Calculated properties

At the r2SCAN level, phosphorus at the aluminum position in 2H-aluminium nitride (net spin 1 μB at charge +1 and 0 μB at charge 0, in a metastable form at charge +1) (remark: one charge is never the lowest (negative U); such barriers missed their lab check, and real ones can be far lower) shows a classical electron trapping barrier from configuration-coordinate potential energy curves, defect charge +1 before capture of 0.06 eV, an activation barrier for capture of an electron at charge +1, Marcus model of 0.08 eV, a classical hole trapping barrier from configuration-coordinate potential energy curves, defect charge 0 before capture of 0.78 eV and an activation barrier for capture of a hole at charge 0, Marcus model of 0.22 eV.

According to LAK ΔSCF on r2SCAN geometries, an O atom (neighbours Zn at 1.88 Å (which has 4 O), In at 2.02 Å (5 O), In at 2.08 Å (6 O); 3.49 Å from the defect) at an O vacancy (charge +2; the missing O was bonded to 4 In; nearest metals In at 2.3 Å, In at 2.7 Å, In at 2.7 Å, In at 2.9 Å and In at 3.5 Å) in amorphous In-Zn oxide (In:Zn = 5:1) (remark: not checked against measurements; a learned potential made the glass; includes a lasting rearrangement of the glass; without the cell's charged background, about 0.2 eV higher per unit of positive charge) has a XPS chemical shift ΔE$_b$ of the O 1s level relative to its mean in the defect-free film of -0.06 eV.

According to r2SCAN + T-matrix and Boltzmann transport, a vacancy on O's site in ZnInGaO4 in R3m (ordered model, (1 Zn + 3 In)-coordinated O site, charge +2, no free-carrier scattering, 1e20 defects/cm³) (remark: this method missed its lab check on dopants that give free carriers; the defect's scattering is probably a little low; the real, disordered material conducts heat much less well; a lower structure may have been missed; this charge state may not be the stable one) has a ⟨τ$_{ph}$-def⁻¹⟩ at 2 THz of 12 ns⁻¹.

According to rev-vdW-DF2, Ni(Me-amd)2 adsorbed on Al/Ni-terminated NiAl(110) precovered with 4.9 CN per nm² (1.64 nm² cell, Me-amd: N,N'-dimethylacetamidinate) (remark: this method missed its lab check on clean surfaces) has an adsorption energy relative to that on the clean surface (positive = destabilized) of -0.10 eV.

According to rev-vdW-DF2, the band of the La-O stretch of O bonded to Hf and La (mixed with the skeletal bend at Hf bonded to three N and O; 2 modes per cell) at the reacting site after the step La-O-H* + Hf(NMe2)4 → La-O-Hf(NMe2)3* + HNMe2 (earlier: LaCp3 binds at O-H and loses Cp as CpH, then H2O replaces the grafted group's Cp with OH, releasing CpH (twice)) on hydroxylated α-cristobalite SiO$_2$(101) (single silanols, 4.9 OH/nm²) (1.6 nm² cell) (remark: such values missed their lab check in r2SCAN+rVV10; other bonds also changed, which the equation doesn't show; the product may have lower forms; less sure, as it couples to atoms that were held) has an intensity-weighted band centre (harmonic) of 433 cm^-1.

According to r2SCAN, an iron interstitial defect in W$_2$C (tungsten semicarbide) in P$\bar{3}$1m (remark: not checked against measurements) has a dissolution energy of Fe, referenced to bulk Fe of 3.58 eV.

According to r2SCAN, a vacancy of S next to interstitial H in 2H-MoS2 in P63/mmc (2H polytype, at the measured lattice, charge -1, C3v symmetry, local vibrational mode: the highest of 2) has a change in harmonic wavenumber upon deuteration at the defect's H site of -324.6 cm^-1 and a harmonic H/D frequency ratio with the defect's H replaced by D of 1.409.

At the PBEsol level, Ru (ruthenium metal) in Fm$\bar{3}$m (under a constant hydrostatic tension of 2 GPa, in tension along [111], other stresses relaxed, stress and strain counted from the hydrostatic state) shows a true stress σ at a tensile strain of 1% of 5.97 GPa and a true stress σ at a tensile strain of 2.5% of 14.3 GPa.

According to r2SCAN, an In atom (bonded to 6 O at 2.17 to 2.45 Å) in In-Ga-O in the amorphous phase (In:Ga at. ratio 2:1) (defect-free, quenched sample 7) (remark: such values missed their lab check, which had only other elements; a learned potential made the glass; the sign means little, as η is near 1) has a ¹¹⁵In NQCC (C_Q) of 196 MHz and an electric-field-gradient (EFG) asymmetry η of 0.92.

According to HISS + one-dimensional multiphonon theory with HSE06 coupling, Ca on Ga's site next to Cd on Ga's site in wurtzite GaN in P63mc (net spin 0 μB at charge 0 and 1 μB at charge -1) (remark: the spin is unsure; may be a broken-symmetry spin state; from an extrapolated curve; near or past the s-wave limit, so it only shows fast capture; such values missed their lab check badly, and real capture can be far faster) has a direct multiphonon hole capture cross-section at 300 K, charge state -1 of 5.1e-13 cm².

At the DD-RSH-CAM level, cobalt at the aluminum position in ordered Ga$_{0.875}$Al$_{0.125}$As in F$\bar{4}$3m (an ordered alloy) (remark: this charge state isn't settled) shows a d$_{NN}$(Co–As) at q = -1 of 2.46 Å and a Co displacement from the ideal lattice site, charge state -1 of 0.02 Å.

At the DLPNO-CCSD(T)/CBS//B3LYP-D4 plus ωB97M-V/SMD solvation level, Si-H bond oxidation by ClO⁻ in water (Si cluster model Si(SiH$_3$)$_2$F-H) (3 further explicit waters, etchant at 1 mol/L, multistep oxidation) (remark: this method missed its lab check; only the oxidant's O transfer was searched, and its Cl transfer may be much faster) shows a largest free energy barrier at 25 °C measured from the reactants or any preceding minimum of 49.2 kJ mol⁻¹ and a decadic logarithm of the Eyring–Polanyi rate per bond in s⁻¹ at 25 °C with etchant at 1 mol dm⁻³ of 4.2.